DFT results

1. O-deficient, N-doped monoclinic Hf0.5Zr0.5O2 (P21/c), 3.12% of anion sites holding N and 1.56% of O sites empty for charge neutrality, 0% biaxial strain relative to the polar phase's (111) plane, lowest-energy orientation for this phase, one Hf16Zr16O61N2 SQS cell: r2SCAN+rVV10 (remark: the monoclinic phase is strongly distorted) average transverse effective charge Z*T of Hf 5.20 e, average transverse effective charge Z*T of Zr 5.28 e, average transverse effective charge Z*T of O -2.64 e, average transverse effective charge Z*T of N -3.16 e